Within a dielectric-dependent hybrid + spin-orbit coupling, La<sub>0.5</sub>Bi<sub>0.5</sub>LuO<sub>3</sub>/SrZrO<sub>3</sub>, strained to SrZrO<sub>3</sub> (001) (remark: this method failed a lab check: barrier for electrons) is found to have a conduction band offset of SrZrO<sub>3</sub> with respect to La<sub>0.5</sub>Bi<sub>0.5</sub>LuO<sub>3</sub> of 0.764 eV.
Within r²SCAN, a crystalline IrTc gate on a-ZrO<sub>2</sub>, interfacial oxygen 7 nm⁻² (remark: a learned potential made the glass) is found to have a vacuum work function of the separated metal slab of 6.282 eV and a work of separation W<sub>sep</sub> without relaxation of 2.126 J/m^2.
Pt<sub>3</sub>Ge(112) (I4/mcm) grown on CoSi(110) (P2<sub>1</sub>3) was studied in r²SCAN+rVV10, where its separation work equals 3.59 J/m^2, its minimum interfacial distance equals 2.30 Å and its contact potential difference V<sub>CPD</sub> equals 0.08 eV.
AlAs0.375Sb0.625/InAs on GaSb(001) was studied in HSE06 + spin-orbit coupling, where its conduction band offset of InAs with respect to AlAs<sub>0.375</sub>Sb<sub>0.625</sub> equals -1.134 eV, its valence band offset of AlAs<sub>0.375</sub>Sb<sub>0.625</sub> with respect to InAs equals 0.070 eV, its calculated energy gap of AlAs<sub>0.375</sub>Sb<sub>0.625</sub> equals 1.326 eV and its calculated energy gap of InAs equals 0.263 eV.
Within r²SCAN, Sb in place of Si at the interface of ZrSi(001) on Si(111) (1.95×10¹⁴ per cm²) (remark: the contact is strongly strained; an idealized interface; this method failed its lab check) is found to have an interface segregation energy E<sub>seg</sub> with respect to bulk Si of -0.96 eV, a ΔE<sub>seg</sub> (ZrSi bulk → interface) of -1.47 eV and a partitioning energy (bulk ZrSi minus bulk Si) of 0.52 eV.
Within r²SCAN+rVV10, YRh<sub>2</sub>(111) (Fd-3m) grown on InSb(111)A (F-43m) is found to have a minimum interfacial distance of 2.62 Å and an interface dipole of -0.79 eV.
Cmce Ga(001) on Fd-3m C(111) was studied in r²SCAN+rVV10, where its minimum interfacial distance equals 2.01 Å.
F-43m ZnTe(110) on F-43m AlSb(110) was studied in HSE, where its valence band offset of ZnTe with respect to AlSb equals -0.45 eV.
a largely disordered Sc<sub>3</sub>Ti gate on a-Al<sub>2</sub>O<sub>3</sub>, interfacial oxygen 2 nm⁻² was studied in r²SCAN (remark: a learned potential made the glass; this method failed its lab check), where its EWF equals 3.068 eV.
AgCu<sub>2</sub>PS<sub>4</sub>(010) (Pmn2<sub>1</sub>) grown on Ag<sub>2</sub>ZnSiS<sub>4</sub>(010) (Pc) was studied in r²SCAN+rVV10, where its separation work equals 0.74 J/m^2, its minimum interfacial distance equals 2.29 Å and its interface dipole equals -0.28 eV.
O as an interstitial at the interface of CoSi2(111) on Si(111), type B (1.95×10¹⁴ per cm²) was studied in r²SCAN (remark: an idealized interface; this method failed its lab check), where its n-type Schottky barrier height equals 0.49 eV and its p-type Schottky barrier height equals 0.29 eV.
Within r²SCAN+rVV10 with HSE06 band edges, the Ag<sub>2</sub>SiS<sub>3</sub>(001) (P2<sub>1</sub>/c)/Bi<sub>2</sub>MgO<sub>6</sub>(100) (P4<sub>2</sub>/mnm) heterojunction is found to have a valence band offset of Ag<sub>2</sub>SiS<sub>3</sub> with respect to Bi<sub>2</sub>MgO<sub>6</sub> of 1.48 eV and a conduction band offset of Ag<sub>2</sub>SiS<sub>3</sub> with respect to Bi<sub>2</sub>MgO<sub>6</sub> of 2.92 eV.
Cmcm NbB(010) on P-4m2 InGaAs2(112) [zincblende (110)] was studied in r²SCAN+rVV10, where its minimum interfacial distance equals 2.43 Å and its interface dipole equals -0.71 eV.
the AlInP<sub>2</sub>(100) (P-4m2) [zincblende (110)]/SiC<sub>2</sub>N<sub>4</sub>(110) (Pn-3m) heterojunction was studied in r²SCAN+rVV10 with HSE06 band edges, where its valence band offset of AlInP<sub>2</sub> with respect to SiC<sub>2</sub>N<sub>4</sub> equals 2.08 eV and its conduction band offset of AlInP<sub>2</sub> with respect to SiC<sub>2</sub>N<sub>4</sub> equals -1.29 eV.
Within r²SCAN with HSE06 band edges, β-Ga<sub>2</sub>O<sub>3</sub>(100) covered by ZrAg (remark: this method failed its lab check) is found to have an electron Schottky barrier of 0.02 eV and a hole Schottky barrier of 4.17 eV.
Pd3B on AlGaAs2(001) was studied in r²SCAN with HSE06 band edges (remark: this method failed its lab check), where its electron Schottky barrier equals 0.99 eV and its hole Schottky barrier equals 0.75 eV.